SCAN run on B2 AuLu, under biaxial strain of -3% in the (111) plane finished: D(E) averaged from about 0.2 eV below to about 0.2 eV above E_F = 0.432 states/eV per atom, mean magnitude of the group velocity on the Fermi surface = 8.101 10⁵ m/s, strain energy E_s = 24.68 meV atom⁻¹, avg. in-plane stress (+ = tension) = -5.929 GPa
DFT (r2SCAN) run on Cu3Rh [Cmme] finished: D(E) averaged from about 0.2 eV below to about 0.2 eV above E_F = 0.668 states/eV per atom
DFT-PBEsol run on TiNbSiGe [Pmmm] finished: D(E) averaged from about 0.2 eV below to about 0.2 eV above E_F = 0.555 states/eV per atom
rev-vdW-DF2 run on BaVO2S [Pmm2], +2.25% uniaxial strain along [010] finished: D(E) averaged from about 0.2 eV below to about 0.2 eV above E_F = 0.456 states/eV per atom, DOS spin polarization near E_F = 78.61 %, maximum spin magnetic moment on a single atom = 0.734 μ_B
DFT-PBE run on Ge2CTe6 [C222] (remark: doubtful) finished: D(E) averaged from about 0.2 eV below to about 0.2 eV above E_F = 0.213 states/eV per atom
PW91 run on anti-CdI2-type Ta2C finished: D(E) averaged from about 0.2 eV below to about 0.2 eV above E_F = 0.240 states/eV per atom
rSCAN run on TaZrPb2O6 [P4/mmm], under biaxial strain of -2.25% in the (001) plane finished: D(E) averaged from about 0.2 eV below to about 0.2 eV above E_F = 0.429 states/eV per atom
rSCAN run on ScTaV2Re2 [Imm2], at 4 GPa finished: D(E) averaged from about 0.2 eV below to about 0.2 eV above E_F = 0.388 states/eV per atom
DFT (r2SCAN) run on AlP [P-6m2] finished: D(E) averaged from about 0.2 eV below to about 0.2 eV above E_F = 0.272 states/eV per atom, mean magnitude of the group velocity on the Fermi surface = 12.35 10⁵ m/s, total energy per atom referenced to the zinc-blende (B3) structure = 611.8 meV atom⁻¹
DFT-PBE run on HgPdPb2O4 [P4/mmm] (remark: doubtful) finished: D(E) averaged from about 0.2 eV below to about 0.2 eV above E_F = 0.203 states/eV per atom
DFT (LDA) run on MoTiN2 [P-6m2], under biaxial strain of +1.6% in the (0001) plane finished: D(E) averaged from about 0.2 eV below to about 0.2 eV above E_F = 0.394 states/eV per atom, mean magnitude of the group velocity on the Fermi surface = 2.052 10⁵ m/s, strain energy E_s = 12.00 meV atom⁻¹, avg. in-plane stress (+ = tension) = 12.06 GPa
DFT-PBEsol run on HfSiGe2 [P-4m2] finished: D(E) averaged from about 0.2 eV below to about 0.2 eV above E_F = 0.471 states/eV per atom, mean magnitude of the group velocity on the Fermi surface = 3.181 10⁵ m/s
r2SCAN+SOC run on Bi2AlGa [P3m1] finished: D(E) averaged from about 0.2 eV below to about 0.2 eV above E_F = 0.061 states/eV per atom
r2SCAN+SOC run on Ti3VSi3Ge [Pm] finished: D(E) averaged from about 0.2 eV below to about 0.2 eV above E_F = 0.561 states/eV per atom
DFT-PBE run on fluorite-type PtAl2 [Fm-3m] finished: D(E) averaged from about 0.2 eV below to about 0.2 eV above E_F = 0.397 states/eV per atom, mean magnitude of the group velocity on the Fermi surface = 9.954 10⁵ m/s
DFT-PBE run on Zn2AgAu [Fm-3m], under biaxial strain of +2.4% in the (001) plane finished: D(E) averaged from about 0.2 eV below to about 0.2 eV above E_F = 0.237 states/eV per atom, mean magnitude of the group velocity on the Fermi surface = 14.20 10⁵ m/s, avg. in-plane stress (+ = tension) = 1.146 GPa
DFT (r2SCAN) run on Pb4C3Ge [P-4m2], under biaxial strain of +3% in the (001) plane finished: D(E) averaged from about 0.2 eV below to about 0.2 eV above E_F = 0.211 states/eV per atom
DFT-PBE run on RbCs3 [Fm-3m] finished: D(E) averaged from about 0.2 eV below to about 0.2 eV above E_F = 1.085 states/eV per atom, mean magnitude of the group velocity on the Fermi surface = 4.520 10⁵ m/s
TPSS run on Ru2CaPAs [I4mm] finished: D(E) averaged from about 0.2 eV below to about 0.2 eV above E_F = 0.289 states/eV per atom
DFT-PBE run on MnFePtNi5 [P4/mmm] finished: D(E) averaged from about 0.2 eV below to about 0.2 eV above E_F = 0.747 states/eV per atom, DOS spin polarization near E_F = -33.80 %, maximum spin magnetic moment on a single atom = 3.235 μ_B
DFT-PBEsol run on BaCaV2O6 [P4/mmm] finished: D(E) averaged from about 0.2 eV below to about 0.2 eV above E_F = 0.324 states/eV per atom, DOS spin polarization near E_F = 9.06 %
DFT (LDA) run on Pd2Ge [P63/mmc], P = 4.5 GPa finished: D(E) averaged from about 0.2 eV below to about 0.2 eV above E_F = 0.514 states/eV per atom
DFT (LDA) run on NiRuGeSi [Pm] finished: D(E) averaged from about 0.2 eV below to about 0.2 eV above E_F = 0.386 states/eV per atom
DFT-PBE run on NiPdCoFe [Pmmm], -2% uniaxial deformation along [100] finished: D(E) averaged from about 0.2 eV below to about 0.2 eV above E_F = 0.651 states/eV per atom, DOS spin polarization near E_F = -56.35 %, maximum spin magnetic moment on a single atom = 2.880 μ_B
DFT-PBE run on B2 AuMg [Pm-3m], +1.2% uniaxial strain along [001] finished: D(E) averaged from about 0.2 eV below to about 0.2 eV above E_F = 0.290 states/eV per atom, mean magnitude of the group velocity on the Fermi surface = 13.38 10⁵ m/s, strain energy E_s = 0.112 meV atom⁻¹, uniaxial stress (tension positive) = 0.582 GPa
AM05 run on TiCoNi2Al2 [Amm2] finished: D(E) averaged from about 0.2 eV below to about 0.2 eV above E_F = 0.646 states/eV per atom
TPSS run on Ti2SiGe [Pmmm], -1.5% (001) biaxial strain, out-of-plane dimension fixed finished: D(E) averaged from about 0.2 eV below to about 0.2 eV above E_F = 0.567 states/eV per atom
DFT-PBE run on Al2AgTi [Fm-3m] finished: D(E) averaged from about 0.2 eV below to about 0.2 eV above E_F = 0.864 states/eV per atom, mean magnitude of the group velocity on the Fermi surface = 2.884 10⁵ m/s, DOS spin polarization near E_F = 32.31 %, shear modulus (VRH average) = 19.52 GPa, E_VRH = 54.78 GPa, stiffness matrix element C11 = 101.4 GPa
DFT (r2SCAN) run on B2 AlNi finished: D(E) averaged from about 0.2 eV below to about 0.2 eV above E_F = 0.400 states/eV per atom, mean magnitude of the group velocity on the Fermi surface = 7.225 10⁵ m/s
WC run on GeTa4C4Sn [P3m1] finished: D(E) averaged from about 0.2 eV below to about 0.2 eV above E_F = 0.294 states/eV per atom
DFT-PBE run on ZrNiSi2 [Pmn21], +0.75% biaxial strain in the (100) plane finished: D(E) averaged from about 0.2 eV below to about 0.2 eV above E_F = 0.288 states/eV per atom, strain energy E_s = 1.142 meV atom⁻¹, avg. in-plane stress (+ = tension) = 1.576 GPa
DFT-PBEsol run on FeCo [Cm], +2.4% uniaxial deformation along [100] finished: D(E) averaged from about 0.2 eV below to about 0.2 eV above E_F = 0.810 states/eV per atom, DOS spin polarization near E_F = -61.47 %, maximum spin magnetic moment on a single atom = 2.597 μ_B, strain energy E_s = 3.535 meV atom⁻¹, uniaxial stress (tension positive) = 4.461 GPa [expt.: unstrained Fe0.5Co0.5 (alloy): ordered moment 2.9 μB (for Fe, neutron diffraction)]